Relaxed structures from a DFT study of Cu substituting for Si at the coincidence interface of Si-terminated NiSi2(111) with Ti-terminated TiN(111)

They can include metastable forms and reference structures, such as a clean host or a free molecule. Learned potentials proposed many of the starting structures, and made any amorphous part.

A periodic cell (CuN36Ni35Si69Ti48), relaxed in r2SCAN with the first 45 atoms held:
189
Lattice="9.52 3.2978 0 -7.616 6.5957 0 0 0 25.4853" pbc="T T T"
N 3.16 1.16 19.832
N 0.298 1.735 19.925
N 5.089 3.35 19.925
N -3.524 4.99 19.925
N -2.553 2.259 19.969
N 7.909 2.808 19.999
N 2.236 3.923 19.963
N -0.642 4.45 19.999
N -6.387 5.575 19.963
N 4.115 6.116 19.999
N 1.256 6.656 20.042
N -1.602 7.174 19.963
Ti 4.713 1.685 20.968
Ti 1.928 2.243 20.968
Ti -4.779 6.147 20.968
Ti -0.06 0.109 21.111
Ti 3.859 4.474 21.111
Ti -1.936 5.493 21.111
Ti -0.968 2.774 21.222
Ti -3.791 3.374 21.222
Ti 6.621 3.927 21.222
Ti 0.981 4.978 21.207
Ti 2.846 7.258 21.207
Ti -0.061 7.733 21.207
Si 1.123 2.339 23.24
Si 5.199 2.334 23.24
Si -4.46 5.403 23.24
Si 2.999 5.609 23.225
Si -0.523 5.67 23.225
Si 1.291 8.69 23.225
Si -2.553 2.259 23.274
Ni 3.16 1.16 23.7
Ni -0.689 1.115 23.899
Ni -2.493 4.446 23.899
Ni 5.044 4.515 23.899
Ni 1.221 4.475 24.158
Ni 3.162 7.718 24.158
Ni -0.617 7.777 24.158
Si -0.659 3.339 24.746
Si 3.171 3.349 24.654
Si 6.956 3.378 24.746
Si -6.358 6.672 24.654
Si -2.567 6.651 24.654
Si 5.086 6.657 24.746
Si 1.256 6.656 24.872
Si 3.16 1.174 0.654
Si -0.653 1.169 0.76
Si -2.546 4.473 0.759
Si 5.059 4.481 0.76
Si 1.253 4.482 0.912
Si -0.643 7.773 0.91
Si 3.154 7.771 0.911
Ni -0.677 3.352 1.605
Ni 3.193 3.351 1.559
Ni 6.958 3.415 1.609
Ni -6.355 6.718 1.562
Ni -2.59 6.658 1.556
Ni 5.096 6.666 1.607
Ni 1.254 6.678 1.716
Si -2.553 2.284 2.433
Si 1.266 2.298 2.365
Si 5.071 2.262 2.364
Si -4.472 5.582 2.364
Si -0.674 5.567 2.378
Si 3.18 5.562 2.376
Si 1.258 8.905 2.381
Si -0.66 3.386 3.941
Si 3.188 3.379 3.91
Si 6.965 3.414 3.947
Si -6.357 6.725 3.913
Si -2.573 6.677 3.907
Si 5.078 6.691 3.945
Si 1.254 6.697 3.996
Ni 1.269 2.336 4.699
Ni 5.089 2.267 4.699
Ni -4.483 5.596 4.698
Ni -0.665 5.588 4.706
Ni 3.17 5.584 4.701
Ni 1.259 8.918 4.708
Ni -2.554 2.307 4.79
Si -0.616 1.215 5.501
Si 3.158 1.207 5.496
Si -2.57 4.531 5.516
Si 1.254 4.52 5.523
Si 5.05 4.467 5.49
Si -0.632 7.786 5.518
Si 3.15 7.793 5.498
Si -2.555 2.326 7.104
Si 1.277 2.34 7.061
Si 5.055 2.277 7.063
Si -4.469 5.644 7.06
Si -0.655 5.63 7.065
Si 3.143 5.599 7.054
Si 1.272 8.913 7.062
Ni -0.603 1.209 7.806
Ni 3.147 1.232 7.784
Ni 5.009 4.476 7.784
Ni -2.554 4.584 7.828
Ni -0.624 7.792 7.845
Ni 3.144 7.809 7.811
Ni 1.256 4.554 7.852
Si 6.958 3.413 8.505
Si 5.073 6.714 8.496
Si -0.649 3.43 8.559
Si -6.274 6.731 8.739
Si 1.266 6.727 8.713
Si 3.096 3.345 8.771
Si -2.622 6.808 8.768
Si -0.608 1.186 10.121
Si 5.005 4.486 10.095
Si -2.476 4.652 10.195
Si -0.629 7.773 10.246
Si 3.209 7.82 10.158
Si 1.211 4.572 10.252
Ni 6.981 3.464 10.725
Ni 5.14 6.654 10.712
Ni -0.72 3.372 10.796
Ni 3.056 3.488 11.133
Ni -6.361 6.617 11.108
Ni 1.387 6.804 11.056
Ni -2.563 6.867 11.12
Cu -0.588 5.619 11.614
Si -2.558 2.291 11.666
Si 0.942 2.296 11.701
Si 5.183 2.629 11.698
Si -4.293 5.337 11.672
Si 3.288 5.694 11.69
Si 1.145 8.978 11.684
Si 3.125 1.23 11.786
Ti -0.937 2.826 13.731
Ti 6.67 3.854 13.697
Ti 0.972 5.005 13.669
Ti 5.63 6.657 13.691
Ti 2.788 7.211 13.737
Ti -0.011 7.693 13.694
Ti 0.016 0.077 13.842
Ti 3.799 4.413 13.815
Ti -1.944 5.546 13.759
Ti 4.731 1.655 13.888
Ti 1.939 2.262 13.909
Ti -4.807 6.143 13.892
N -1.285 1.169 14.911
N 6.358 2.236 14.94
N -2.257 3.889 14.889
N -5.122 4.441 14.947
N 5.395 4.991 14.899
N 2.526 5.562 14.941
N -0.328 6.069 14.915
N 1.558 0.633 15.034
N 3.515 2.804 15.027
N 0.621 3.381 14.959
N -3.188 6.606 15
N 1.546 8.301 14.954
Ti -2.555 2.254 16.131
Ti -0.648 4.452 16.149
Ti 3.163 1.152 16.22
Ti 0.283 1.716 16.196
Ti 7.909 2.8 16.161
Ti 5.086 3.364 16.185
Ti 2.207 3.922 16.193
Ti -3.5 4.974 16.173
Ti -6.373 5.543 16.2
Ti 4.115 6.107 16.161
Ti 1.249 6.648 16.169
Ti -1.585 7.189 16.176
N 4.774 1.708 17.446
N -1.903 5.533 17.447
N -4.779 6.078 17.449
N -0.04 0.052 17.456
N 1.878 2.274 17.451
N -0.98 2.811 17.453
N -3.821 3.343 17.452
N 6.659 3.914 17.454
N 3.805 4.477 17.451
N 0.937 5.014 17.456
N 2.828 7.196 17.458
N -0.007 7.742 17.456
Ti 1.555 0.605 18.687
Ti -1.288 1.156 18.74
Ti 6.363 2.256 18.731
Ti 3.483 2.825 18.686
Ti 0.605 3.384 18.732
Ti -2.232 3.904 18.737
Ti -5.106 4.429 18.732
Ti 5.38 5.01 18.738
Ti -3.173 6.641 18.682
Ti 2.519 5.565 18.763
Ti -0.321 6.104 18.76
Ti 1.567 8.293 18.764

A periodic cell (CuN36Ni35Si69Ti48), relaxed in r2SCAN with the first 45 atoms held:
189
Lattice="9.52 3.2978 0 -7.616 6.5957 0 0 0 25.4853" pbc="T T T"
N 3.16 1.16 19.832
N 0.298 1.735 19.925
N 5.089 3.35 19.925
N -3.524 4.99 19.925
N -2.553 2.259 19.969
N 7.909 2.808 19.999
N 2.236 3.923 19.963
N -0.642 4.45 19.999
N -6.387 5.575 19.963
N 4.115 6.116 19.999
N 1.256 6.656 20.042
N -1.602 7.174 19.963
Ti 4.713 1.685 20.968
Ti 1.928 2.243 20.968
Ti -4.779 6.147 20.968
Ti -0.06 0.109 21.111
Ti 3.859 4.474 21.111
Ti -1.936 5.493 21.111
Ti -0.968 2.774 21.222
Ti -3.791 3.374 21.222
Ti 6.621 3.927 21.222
Ti 0.981 4.978 21.207
Ti 2.846 7.258 21.207
Ti -0.061 7.733 21.207
Si 1.123 2.339 23.24
Si 5.199 2.334 23.24
Si -4.46 5.403 23.24
Si 2.999 5.609 23.225
Si -0.523 5.67 23.225
Si 1.291 8.69 23.225
Si -2.553 2.259 23.274
Ni 3.16 1.16 23.7
Ni -0.689 1.115 23.899
Ni -2.493 4.446 23.899
Ni 5.044 4.515 23.899
Ni 1.221 4.475 24.158
Ni 3.162 7.718 24.158
Ni -0.617 7.777 24.158
Si -0.659 3.339 24.746
Si 3.171 3.349 24.654
Si 6.956 3.378 24.746
Si -6.358 6.672 24.654
Si -2.567 6.651 24.654
Si 5.086 6.657 24.746
Si 1.256 6.656 24.872
Si 3.16 1.159 0.652
Si -0.652 1.151 0.759
Si -2.543 4.459 0.758
Si 5.058 4.465 0.758
Si 1.253 4.463 0.911
Si -0.643 7.754 0.911
Si 3.155 7.751 0.911
Ni -0.674 3.329 1.604
Ni 3.192 3.332 1.558
Ni 6.956 3.394 1.605
Ni -2.591 6.641 1.559
Ni 5.101 6.648 1.603
Ni -6.354 6.697 1.559
Ni 1.256 6.655 1.718
Si 5.07 2.242 2.364
Si -2.552 2.258 2.432
Si 1.267 2.272 2.364
Si -0.674 5.541 2.374
Si 3.187 5.54 2.374
Si -4.473 5.559 2.365
Si 1.257 8.884 2.375
Si -0.659 3.34 3.94
Si 3.185 3.341 3.908
Si 6.961 3.375 3.942
Si -2.577 6.64 3.909
Si -6.359 6.684 3.909
Si 5.085 6.652 3.94
Si 1.256 6.654 3.996
Ni 5.082 2.232 4.701
Ni 1.269 2.286 4.701
Ni -0.671 5.539 4.697
Ni 3.186 5.544 4.697
Ni -4.487 5.552 4.701
Ni 1.253 8.881 4.698
Ni -2.552 2.258 4.79
Si -0.617 1.17 5.509
Si 3.16 1.158 5.498
Si 5.059 4.422 5.51
Si -2.578 4.478 5.509
Si 1.263 4.474 5.495
Si -0.636 7.739 5.495
Si 3.142 7.751 5.496
Si 3.172 5.542 7.047
Si -0.666 5.551 7.047
Si 1.261 8.87 7.048
Si 5.058 2.218 7.066
Si -2.554 2.257 7.107
Si 1.291 2.272 7.066
Si -4.488 5.579 7.066
Ni -0.601 1.154 7.822
Ni 3.159 1.158 7.787
Ni 5.036 4.415 7.824
Ni -2.573 4.5 7.822
Ni 1.282 4.494 7.809
Ni -0.629 7.713 7.809
Ni 3.114 7.757 7.81
Si 6.975 3.338 8.509
Si -0.637 3.373 8.508
Si 5.043 6.657 8.509
Si 1.255 6.655 8.672
Si 3.154 3.272 8.758
Si -6.286 6.694 8.757
Si -2.625 6.701 8.758
Si -0.658 1.187 10.189
Si -2.575 4.433 10.19
Si 5.094 4.449 10.191
Si 1.302 4.48 10.155
Si -0.65 7.7 10.155
Si 3.115 7.782 10.155
Ni 7.038 3.278 10.722
Ni -0.617 3.456 10.72
Ni 4.961 6.633 10.721
Ni 3.087 3.382 11.116
Ni -6.346 6.58 11.115
Ni -2.495 6.704 11.115
Ni 1.256 6.654 11.055
Cu -2.552 2.258 11.64
Si 0.946 2.251 11.679
Si 5.211 2.527 11.678
Si -4.298 5.292 11.679
Si -0.635 5.521 11.664
Si 3.184 5.585 11.666
Si 1.22 8.857 11.664
Si 3.16 1.158 11.782
Ti -0.927 2.841 13.704
Ti -3.871 3.377 13.704
Ti 6.655 3.858 13.705
Ti 0.965 5.046 13.698
Ti 2.794 7.212 13.699
Ti 0.005 7.712 13.697
Ti 0.014 0.072 13.816
Ti 3.787 4.428 13.818
Ti -1.942 5.577 13.816
Ti 4.724 1.668 13.895
Ti 1.937 2.263 13.894
Ti -4.802 6.146 13.894
N -1.286 1.175 14.882
N 6.358 2.25 14.943
N 0.616 3.385 14.944
N -2.249 3.899 14.882
N -5.114 4.441 14.944
N 5.394 5.001 14.882
N 1.552 0.634 15.024
N 3.506 2.814 15.024
N 2.532 5.573 14.953
N -0.323 6.092 14.952
N -3.199 6.627 15.023
N 1.554 8.305 14.952
Ti -2.553 2.26 16.116
Ti 3.159 1.16 16.22
Ti 0.274 1.716 16.185
Ti 7.91 2.812 16.162
Ti 5.083 3.379 16.186
Ti 2.201 3.922 16.19
Ti -0.648 4.449 16.161
Ti -3.497 4.98 16.185
Ti -6.37 5.545 16.19
Ti 4.118 6.112 16.162
Ti 1.255 6.656 16.181
Ti -1.586 7.205 16.189
N 4.77 1.715 17.449
N 1.873 2.277 17.448
N -4.781 6.083 17.449
N -0.039 0.056 17.452
N -0.98 2.813 17.451
N -3.819 3.345 17.451
N 6.66 3.918 17.451
N 3.802 4.481 17.452
N 0.939 5.019 17.459
N -1.902 5.538 17.452
N 2.831 7.202 17.46
N -0.005 7.749 17.459
Ti 1.554 0.607 18.684
Ti -1.287 1.159 18.738
Ti 6.364 2.259 18.733
Ti 3.483 2.827 18.685
Ti 0.606 3.385 18.733
Ti -2.232 3.904 18.738
Ti -5.107 4.431 18.733
Ti 5.381 5.012 18.738
Ti -3.175 6.642 18.684
Ti 2.521 5.566 18.762
Ti -0.321 6.106 18.762
Ti 1.567 8.297 18.762

A periodic cell (CuN36Ni35Si69Ti48), relaxed in r2SCAN with the first 45 atoms held:
189
Lattice="9.52 3.2978 0 -7.616 6.5957 0 0 0 25.4853" pbc="T T T"
N 3.16 1.16 19.832
N 0.298 1.735 19.925
N 5.089 3.35 19.925
N -3.524 4.99 19.925
N -2.553 2.259 19.969
N 7.909 2.808 19.999
N 2.236 3.923 19.963
N -0.642 4.45 19.999
N -6.387 5.575 19.963
N 4.115 6.116 19.999
N 1.256 6.656 20.042
N -1.602 7.174 19.963
Ti 4.713 1.685 20.968
Ti 1.928 2.243 20.968
Ti -4.779 6.147 20.968
Ti -0.06 0.109 21.111
Ti 3.859 4.474 21.111
Ti -1.936 5.493 21.111
Ti -0.968 2.774 21.222
Ti -3.791 3.374 21.222
Ti 6.621 3.927 21.222
Ti 0.981 4.978 21.207
Ti 2.846 7.258 21.207
Ti -0.061 7.733 21.207
Si 1.123 2.339 23.24
Si 5.199 2.334 23.24
Si -4.46 5.403 23.24
Si 2.999 5.609 23.225
Si -0.523 5.67 23.225
Si 1.291 8.69 23.225
Si -2.553 2.259 23.274
Ni 3.16 1.16 23.7
Ni -0.689 1.115 23.899
Ni -2.493 4.446 23.899
Ni 5.044 4.515 23.899
Ni 1.221 4.475 24.158
Ni 3.162 7.718 24.158
Ni -0.617 7.777 24.158
Si -0.659 3.339 24.746
Si 3.171 3.349 24.654
Si 6.956 3.378 24.746
Si -6.358 6.672 24.654
Si -2.567 6.651 24.654
Si 5.086 6.657 24.746
Si 1.256 6.656 24.872
Si 3.193 1.181 0.655
Si -0.617 1.173 0.763
Si -2.512 4.48 0.76
Si 5.097 4.489 0.762
Si 1.296 4.489 0.91
Si -0.605 7.777 0.913
Si 3.191 7.779 0.908
Ni -0.63 3.361 1.6
Ni 3.239 3.362 1.56
Ni 7.001 3.418 1.611
Ni -6.311 6.724 1.566
Ni -2.553 6.663 1.561
Ni 5.135 6.677 1.603
Ni 1.3 6.683 1.714
Si -2.505 2.293 2.414
Si 1.317 2.306 2.358
Si 5.118 2.267 2.367
Si -4.426 5.588 2.377
Si -0.627 5.575 2.373
Si 3.229 5.574 2.382
Si 1.309 8.909 2.381
Si -0.576 3.401 3.933
Si 3.271 3.392 3.912
Si 7.048 3.425 3.949
Si -6.279 6.734 3.92
Si -2.502 6.687 3.914
Si 5.155 6.706 3.944
Si 1.338 6.707 3.995
Ni 1.358 2.348 4.684
Ni 5.173 2.277 4.705
Ni -4.404 5.603 4.724
Ni -0.582 5.606 4.694
Ni 3.259 5.601 4.712
Ni 1.345 8.925 4.708
Ni -2.464 2.325 4.752
Si -0.529 1.232 5.486
Si 3.248 1.217 5.503
Si -2.472 4.537 5.511
Si 1.339 4.531 5.508
Si 5.16 4.484 5.471
Si -0.538 7.798 5.523
Si 3.233 7.809 5.529
Si -2.404 2.336 7.082
Si 5.195 2.292 7.075
Si 1.392 2.351 7.059
Si -0.531 5.637 7.057
Si 3.278 5.615 7.059
Si -4.367 5.659 7.099
Si 1.396 8.948 7.082
Ni 5.177 4.49 7.748
Ni -0.487 1.239 7.752
Ni 3.277 1.237 7.787
Ni -2.41 4.584 7.81
Ni 1.379 4.581 7.825
Ni -0.497 7.809 7.851
Ni 3.259 7.818 7.856
Si 5.213 6.713 8.462
Si -0.477 3.388 8.646
Si 7.157 3.471 8.565
Si 3.271 3.383 8.675
Si 1.394 6.725 8.692
Si -2.488 6.8 8.735
Si -6.219 6.776 8.806
Si 5.255 4.499 10.051
Si -2.327 4.579 10.111
Si 1.443 4.515 10.206
Si 3.326 7.827 10.21
Si -0.47 7.853 10.18
Cu 1.516 2.077 10.477
Ni 5.286 6.691 10.671
Ni 7.221 3.492 10.812
Ni -0.491 3.491 10.942
Ni 3.382 3.54 10.992
Ni 1.434 6.687 11.048
Ni -2.319 6.809 11.098
Ni -6.114 6.428 11.474
Si 3.326 1.242 11.729
Si -0.34 1.334 11.697
Si -2.512 2.36 11.681
Si 5.389 2.614 11.699
Si -4.034 5.325 11.73
Si -0.491 5.634 11.668
Si 3.46 5.704 11.665
Si 1.316 8.833 11.704
Ti 1.846 2.223 13.682
Ti -3.876 3.356 13.694
Ti 6.678 3.866 13.727
Ti 0.925 5.017 13.716
Ti 2.77 7.227 13.722
Ti -0.031 7.708 13.719
Ti -0.985 2.806 13.783
Ti 3.781 4.407 13.803
Ti -1.953 5.56 13.788
Ti -0.019 0.047 13.895
Ti 4.736 1.669 13.878
Ti -4.81 6.142 13.89
N 3.445 2.782 14.947
N 0.615 3.362 14.91
N -2.28 3.897 14.92
N 5.376 4.987 14.897
N 2.516 5.558 14.923
N 4.387 7.742 14.934
N 1.549 0.64 15.003
N -1.303 1.163 14.979
N 6.349 2.241 14.968
N -0.333 6.079 14.962
N -3.205 6.624 15.002
N 1.529 8.274 14.993
Ti 3.143 1.169 16.186
Ti 0.292 1.722 16.186
Ti -2.58 2.254 16.162
Ti 7.893 2.794 16.197
Ti 5.061 3.362 16.175
Ti 2.188 3.906 16.15
Ti -0.661 4.441 16.16
Ti -3.518 4.98 16.18
Ti -6.377 5.535 16.202
Ti 4.098 6.105 16.151
Ti 1.25 6.637 16.187
Ti -1.606 7.186 16.19
N 4.756 1.708 17.438
N 1.872 2.275 17.439
N 3.788 4.472 17.438
N -4.787 6.087 17.444
N -0.043 0.054 17.458
N -0.986 2.806 17.457
N -3.834 3.345 17.456
N 6.64 3.911 17.458
N 0.934 5.004 17.453
N -1.91 5.53 17.451
N 2.825 7.197 17.46
N -0.015 7.736 17.467
Ti 1.553 0.605 18.683
Ti -1.29 1.157 18.745
Ti 6.356 2.258 18.734
Ti 3.475 2.822 18.675
Ti 0.604 3.383 18.729
Ti -2.236 3.907 18.741
Ti -5.11 4.427 18.732
Ti 5.374 5.008 18.738
Ti -3.18 6.642 18.682
Ti 2.518 5.562 18.759
Ti -0.325 6.103 18.764
Ti 1.565 8.292 18.77

A slab (CuN36Ni35Si69Ti48, net moment 7.3 μB), relaxed in r2SCAN with the first 45 atoms held:
189
Lattice="9.52 3.2978 0 -7.616 6.5957 0 0 0 36.29" pbc="T T F"
N 3.157 1.159 12.534
N 0.295 1.735 12.628
N 5.086 3.35 12.628
N -3.527 4.989 12.628
N -2.555 2.259 12.672
N 7.907 2.807 12.701
N 2.234 3.922 12.666
N -0.645 4.449 12.701
N -6.39 5.574 12.666
N 4.113 6.116 12.701
N 1.253 6.656 12.745
N -1.605 7.173 12.666
Ti 4.711 1.685 13.67
Ti 1.925 2.243 13.67
Ti -4.781 6.147 13.67
Ti -0.062 0.108 13.814
Ti 3.856 4.473 13.814
Ti -1.939 5.492 13.814
Ti -0.971 2.774 13.925
Ti -3.793 3.373 13.925
Ti 6.619 3.927 13.925
Ti 0.979 4.978 13.91
Ti 2.844 7.257 13.91
Ti -0.063 7.733 13.91
Si 1.121 2.339 15.942
Si 5.196 2.333 15.942
Si -4.462 5.402 15.942
Si 2.997 5.608 15.928
Si -0.526 5.669 15.928
Si 1.288 8.69 15.928
Si -2.555 2.259 15.977
Ni 3.157 1.159 16.403
Ni -0.691 1.114 16.601
Ni -2.496 4.445 16.601
Ni 5.042 4.515 16.601
Ni 1.219 4.474 16.86
Ni 3.159 7.717 16.86
Ni -0.619 7.776 16.86
Si -0.662 3.339 17.449
Si 3.169 3.348 17.356
Si 6.954 3.377 17.449
Si -6.36 6.671 17.356
Si -2.569 6.651 17.356
Si 5.083 6.656 17.449
Si 1.253 6.656 17.575
Ti -0.021 0.061 6.503
Ti 4.747 1.713 6.5
Ti 1.883 2.263 6.501
Ti -0.972 2.81 6.504
Ti -3.823 3.357 6.504
Ti 6.648 3.912 6.504
Ti 3.792 4.463 6.503
Ti 0.933 5.01 6.506
Ti -1.918 5.556 6.503
Ti -4.777 6.104 6.5
Ti 2.839 7.205 6.506
Ti -0.015 7.758 6.506
N 1.566 0.61 7.653
N -1.29 1.159 7.664
N 6.33 2.258 7.66
N 3.475 2.813 7.653
N 0.62 3.36 7.66
N -2.235 3.906 7.664
N -5.096 4.46 7.66
N 5.378 5.012 7.664
N 2.523 5.563 7.663
N -0.33 6.104 7.663
N -3.187 6.654 7.653
N 1.565 8.304 7.663
Ti 3.157 1.16 8.859
Ti 0.298 1.714 8.882
Ti -2.555 2.26 8.896
Ti 7.915 2.807 8.894
Ti 5.065 3.36 8.882
Ti 2.208 3.915 8.883
Ti -0.648 4.458 8.894
Ti -3.509 5.004 8.882
Ti -6.371 5.558 8.882
Ti 4.107 6.11 8.894
Ti 1.253 6.657 8.903
Ti -1.599 7.2 8.882
N 4.754 1.711 10.138
N 1.881 2.268 10.138
N -4.78 6.097 10.138
N -0.037 0.054 10.159
N -0.97 2.807 10.169
N -3.822 3.359 10.169
N 6.646 3.911 10.169
N 3.795 4.479 10.16
N 0.943 5.014 10.172
N -1.904 5.543 10.16
N 2.83 7.209 10.172
N -0.015 7.746 10.172
Ti 1.558 0.603 11.382
Ti 6.358 2.26 11.44
Ti 3.474 2.821 11.381
Ti 0.604 3.382 11.44
Ti -5.107 4.433 11.44
Ti -3.178 6.649 11.381
Ti -1.287 1.156 11.452
Ti -2.234 3.909 11.452
Ti 5.375 5.01 11.452
Ti 2.515 5.564 11.475
Ti -0.324 6.109 11.475
Ti 1.568 8.295 11.475
Si 3.152 1.16 18.835
Si -0.654 1.15 18.948
Si -2.544 4.461 18.944
Si 5.059 4.465 18.948
Si 1.252 4.465 19.097
Si 3.152 7.745 19.093
Si -0.645 7.753 19.095
Ni 3.189 3.333 19.741
Ni -2.6 6.647 19.732
Ni -6.357 6.683 19.732
Ni -0.673 3.332 19.79
Ni 6.956 3.388 19.791
Ni 5.102 6.652 19.782
Ni 1.252 6.656 19.907
Si 1.266 2.257 20.53
Si -0.686 5.548 20.547
Si 3.188 5.542 20.547
Si -4.472 5.56 20.55
Si 5.065 2.243 20.551
Si -2.554 2.255 20.602
Si 1.257 8.881 20.566
Si -0.659 3.34 22.12
Si 3.176 3.342 22.09
Si 6.962 3.37 22.127
Si -6.358 6.66 22.082
Si -2.582 6.656 22.082
Si 5.091 6.656 22.115
Si 1.253 6.655 22.183
Ni 1.262 2.248 22.855
Ni 5.069 2.248 22.89
Ni -2.551 2.255 22.939
Ni 3.195 5.549 22.862
Ni -4.472 5.555 22.892
Ni -0.692 5.555 22.862
Ni 1.255 8.874 22.897
Si 1.252 4.458 23.586
Si -0.639 1.167 23.7
Si 3.156 1.161 23.68
Si 5.066 4.445 23.7
Si -2.568 4.456 23.697
Si -0.651 7.749 23.683
Si 3.151 7.748 23.68
Si 1.256 2.253 25.208
Si 5.054 2.26 25.242
Si -4.464 5.554 25.234
Si -0.665 5.552 25.214
Si 3.165 5.55 25.214
Si 1.252 8.85 25.248
Si -2.545 2.26 25.269
Ni 1.249 4.457 25.812
Ni -0.644 1.166 26.02
Ni 3.159 1.162 26.002
Ni 5.055 4.445 26.02
Ni -2.562 4.453 26.017
Ni -0.645 7.749 26.004
Ni 3.148 7.749 26.001
Si -0.589 3.399 26.844
Si 3.082 3.393 26.843
Si 6.966 3.356 26.796
Si -2.55 6.65 26.789
Si 1.25 6.575 26.84
Si 5.045 6.646 26.791
Si -6.362 6.662 26.789
Cu 1.248 4.45 28.253
Si -0.66 1.146 28.383
Si 3.194 1.141 28.372
Si -2.589 4.424 28.38
Si 5.069 4.44 28.383
Si -0.653 7.761 28.376
Si 3.144 7.785 28.371
Ni -0.747 3.297 29.131
Ni 3.245 3.297 29.13
Ni 6.964 3.351 29.079
Ni -2.525 6.609 29.064
Ni 5.004 6.639 29.065
Ni -6.343 6.695 29.064
Ni 1.248 6.756 29.127
Si -0.573 5.5 29.648
Si 3.064 5.503 29.648
Si 1.251 2.348 29.65
Si 5.09 2.211 29.804
Si -4.462 5.55 29.775
Si 6.906 5.544 29.803
Si 1.271 8.897 29.801
